{"formula": "Co-Pt-Zn-Cd compound Co2Pt8ZnCd", "sg": "No. 139", "case": "at 5 GPa", "xc": "PBEsol+DMFT", "highest long-lived on-site d-electron moment in the paramagnetic (PM) phase [μB]": 1.611, "largest equal-time local magnetic moment of any d shell [μB]": 1.945, "quasiparticle mass enhancement factor m*/mb": 2.872}
{"formula": "Ni-Ga compound Ni3Ga", "sg": "No. 221", "xc": "HSE06", "N(E) within ~0.4 eV of EF [states/eV per atom]": 0.269, "electron spin polarization in an energy window around EF [%]": -8.09, "largest on-site spin moment [μB]": 0.525}
{"formula": "Fe4Al3", "sg": "I4/mmm", "case": "+4.5% uniaxial strain along [001], other dimensions held", "xc": "PBEsol", "N(E) within ~0.2 eV of EF [states/eV per atom]": 0.685, "electron spin polarization in an energy window around EF [%]": -21.23, "largest on-site spin moment [μB]": 2.125, "strain energy per atom [meV per atom]": 12.80, "uniaxial stress σ (positive in tension) [GPa]": 7.029}
{"formula": "MgCdZn2Te4", "sg": "I-42m", "xc": "HSE06", "calculated energy gap [eV]": 2.16}